Crystal; Symmetry; Functional; Result
Zn2Au4ScSr; No. 166; DFT (r2SCAN); states at Fermi level with spin-orbit coupling 0.39 per eV per atom
PNH3F5; No. 14; r²SCAN+rVV10; "electron mass (at 10° from c) 0.58 m_e; electron mass (along b) 0.59 m_e; electron mass (at 10° from the normal to the bc plane) 0.61 m_e"
Zn8Sc; No. 139; DFT (r2SCAN); "mean Bader basin volume (Sc) 11.4 Å³; mean Bader basin volume (Zn) 15.5 Å³"
PtEu2H4; No. 139; DFT (r2SCAN); "sizes of spin moments (with spin-orbit coupling, Eu) 6.53 μB; net spin moment (with spin-orbit coupling) 13.94 μB per formula unit"